We ran r²SCAN+rVV10 on the amorphous Si2N2O slab with 1.7 NH2, 3.4 OH and 3.4 NH per square nanometre, after adsorbing 5.1 HF per square nanometre (1.18 nm² surface cell) (remark: a rebuilt layer, which a real surface needn't reach; from a provisional projection; one patch of a glass that a learned potential made; the starting surface has a lower form) and found that its mean H-N ICOHP (added H bonded to 1 N) is -8.90 eV and its mean H-N bond order ICOBI (added H bonded to 1 N) is 0.85.